First-principles data

r²SCAN run on Ba2Ag3Se2S2 (space group I4/mmm) finished: near-Fermi-level density of states (DOS, window half-width ≈ 0.2 eV) = 0.220 states/eV per atom
BLYP run on tetragonal LaFeIrSi2 (space group No. 119), (100)-oriented surface, 12.2 Å film (remark: doubtful) finished: near-Fermi-level density of states (DOS, window half-width ≈ 0.2 eV) = 0.680 states/eV per atom, near-E_F spin polarization = -19.63 %, largest local spin magnetic moment μ_spin = 2.079 μB
r2SCAN+SOC run on hexagonal TaMoSi (space group No. 189) finished: near-Fermi-level density of states (DOS, window half-width ≈ 0.2 eV) = 0.320 states/eV per atom
MS-B86bl run on cubic AuNiSb (space group No. 216) finished: near-Fermi-level density of states (DOS, window half-width ≈ 0.2 eV) = 0.539 states/eV per atom, avg. Fermi velocity v_F = 7.438 10⁵ m/s
r²SCAN run on rhombohedral RuNi2Cu2 (space group No. 166) finished: near-Fermi-level density of states (DOS, window half-width ≈ 0.2 eV) = 0.808 states/eV per atom
HSE06 run on orthorhombic Hf2ZrIrN (space group No. 63), (110)-oriented surface, 6.2 Å film (remark: doubtful) finished: near-Fermi-level density of states (DOS, window half-width ≈ 0.2 eV) = 0.294 states/eV per atom
LDA run on Ni2AuAgSn4 (space group C2/m) finished: near-Fermi-level density of states (DOS, window half-width ≈ 0.2 eV) = 0.457 states/eV per atom
OFR2 run on MgZr3Ti2 (space group P4/mmm) finished: near-Fermi-level density of states (DOS, window half-width ≈ 0.2 eV) = 1.091 states/eV per atom
r²SCAN run on tetragonal AgSn (space group No. 87), (110)-oriented surface, 7.5 Å film finished: near-Fermi-level density of states (DOS, window half-width ≈ 0.2 eV) = 0.376 states/eV per atom
BLYP run on monoclinic La3In2Ga2 (space group No. 12), (001)-oriented surface, 7.8 Å film finished: near-Fermi-level density of states (DOS, window half-width ≈ 0.2 eV) = 1.055 states/eV per atom
HSE06 run on Hf2TiIrO8, (010) film, about 10 Å thick ({110} on the underlying tetragonal axes) finished: near-Fermi-level density of states (DOS, window half-width ≈ 0.2 eV) = 0.134 states/eV per atom, near-E_F spin polarization = -100 %, largest local spin magnetic moment μ_spin = 0.730 μB
vdW-DF-C09 run on orthorhombic IrIn3 (space group No. 62), (110)-oriented surface, 5.5 Å film finished: near-Fermi-level density of states (DOS, window half-width ≈ 0.2 eV) = 0.443 states/eV per atom
LDA run on orthorhombic Ir2Si (space group No. 62), (100)-oriented surface, 10.5 Å film finished: near-Fermi-level density of states (DOS, window half-width ≈ 0.2 eV) = 0.713 states/eV per atom
PBEsol run on La6CSb2, (111) film, about 12 Å thick (on the ordered crystal's own axes), with Y for the outermost La finished: near-Fermi-level density of states (DOS, window half-width ≈ 0.2 eV) = 1.140 states/eV per atom
LDA run on Y5RuIr4 (space group P4/mmm), (110) surface, 9.6 Å film (remark: doubtful) finished: near-Fermi-level density of states (DOS, window half-width ≈ 0.2 eV) = 0.580 states/eV per atom
r²SCAN run on TaMn, (110) film, about 13 Å thick, with Ru for the outermost Mn finished: near-Fermi-level density of states (DOS, window half-width ≈ 0.2 eV) = 0.422 states/eV per atom
r²SCAN run on orthorhombic TaIr5 (space group No. 65), (100)-oriented surface, 5.8 Å film finished: near-Fermi-level density of states (DOS, window half-width ≈ 0.2 eV) = 1.094 states/eV per atom
r²SCAN run on tetragonal HfTiCu3 (space group No. 129), (100)-oriented surface, 7.9 Å film finished: near-Fermi-level density of states (DOS, window half-width ≈ 0.2 eV) = 0.662 states/eV per atom
WC run on monoclinic CoNi4Cu5 (space group No. 12), (100)-oriented surface, 6.2 Å film finished: near-Fermi-level density of states (DOS, window half-width ≈ 0.2 eV) = 1.122 states/eV per atom, near-E_F spin polarization = -65.48 %, largest local spin magnetic moment μ_spin = 1.735 μB
r²SCAN run on monoclinic HfPtSi (space group No. 11), (010)-oriented surface, 7.8 Å film finished: near-Fermi-level density of states (DOS, window half-width ≈ 0.2 eV) = 0.557 states/eV per atom
HSE06 run on hexagonal LaIr (space group No. 194) finished: near-Fermi-level density of states (DOS, window half-width ≈ 0.2 eV) = 0.304 states/eV per atom, avg. Fermi velocity v_F = 5.355 10⁵ m/s
r²SCAN run on rhombohedral V2Mn3CoSi2 (space group No. 160), (11-20)-oriented surface, 5.9 Å film (remark: doubtful) finished: near-Fermi-level density of states (DOS, window half-width ≈ 0.2 eV) = 0.551 states/eV per atom, near-E_F spin polarization = -36.88 %, largest local spin magnetic moment μ_spin = 3.257 μB
PBEsol run on orthorhombic BaCa2Sn (space group No. 63), (001)-oriented surface, 9.0 Å film finished: near-Fermi-level density of states (DOS, window half-width ≈ 0.2 eV) = 1.270 states/eV per atom
HSE06 run on hexagonal SrHgSn (space group No. 186) finished: near-Fermi-level density of states (DOS, window half-width ≈ 0.2 eV) = 0.073 states/eV per atom
r²SCAN run on tetragonal RhPtCu4 (space group No. 123), (110)-oriented surface, 7.7 Å film finished: near-Fermi-level density of states (DOS, window half-width ≈ 0.2 eV) = 0.877 states/eV per atom
r²SCAN run on cubic Co2GaAl (space group No. 225), (110)-oriented surface, 8.0 Å film finished: near-Fermi-level density of states (DOS, window half-width ≈ 0.2 eV) = 0.637 states/eV per atom
r²SCAN run on trigonal NiPtBi2 (space group No. 164), (11-20)-oriented surface, 8.5 Å film finished: near-Fermi-level density of states (DOS, window half-width ≈ 0.2 eV) = 0.534 states/eV per atom
PBEsol run on tetragonal Mg4YPt2 (space group No. 136), (001)-oriented surface, 11.1 Å film (remark: doubtful) finished: near-Fermi-level density of states (DOS, window half-width ≈ 0.2 eV) = 0.529 states/eV per atom
r²SCAN run on tetragonal Hf4Pd (space group No. 139), (110)-oriented surface, 4.5 Å film finished: near-Fermi-level density of states (DOS, window half-width ≈ 0.2 eV) = 0.921 states/eV per atom
r²SCAN run on trigonal Sc3RuPt2 (space group No. 164), (10-10)-oriented surface, 7.9 Å film finished: near-Fermi-level density of states (DOS, window half-width ≈ 0.2 eV) = 0.532 states/eV per atom
PBEsol run on tetragonal Pd4NiIn5 (space group No. 123) finished: near-Fermi-level density of states (DOS, window half-width ≈ 0.2 eV) = 0.356 states/eV per atom
r²SCAN run on trigonal CoAg2Cu3 (space group No. 164), (10-10)-oriented surface, 4.6 Å film finished: near-Fermi-level density of states (DOS, window half-width ≈ 0.2 eV) = 0.417 states/eV per atom, near-E_F spin polarization = -31.15 %, largest local spin magnetic moment μ_spin = 2.038 μB